DFT results

formula; system; functional; remark; log10(θ) at adsorption-desorption equilibrium for the intact molecule, 250 °C, reactions ignored
Cu(111) (clean surface); "tricarbonyl(trimethylenemethane)ruthenium adsorbed on a full inhibitor layer of ethanethiol (bound by EtSH → C2H5S* + ½ H2; 6.1 per nm²), 1.48 nm² cell, gas at 10 Pa"; transition-state theory on optB88-vdW//r2SCAN+rVV10; "not checked against measurements; with estimated vibrations"; -10.5
(0001) surface of β-Si3N4 with 6.0 OH and 6.0 NH groups per square nanometre; RuO4 adsorbed, 1.50 nm² cell, gas at 10 Pa; transition-state theory on r2SCAN+rVV10; "not checked against measurements; the slab has a lower form"; -7.5
surface-chlorinated (-111)-oriented monoclinic HfO2 carrying 2.3 terminally bound and 6.9 bridge-bonded Cl per nm²; butanethiol adsorbed, 1.31 nm² cell, gas at 10 Pa; transition-state theory on r2SCAN+rVV10; "not checked against measurements; includes the strain of a crowded layer"; -8.5
amorphous Al2O3 with 7.2×10¹⁴ OH/cm²; acetylacetone (enol) adsorbed, 1.11 nm² cell, gas at 10 Pa; transition-state theory on HSE06-D3(BJ)//r2SCAN+rVV10; "not checked against measurements; one patch of a glass that a learned potential made; the slab has a lower form"; -2.2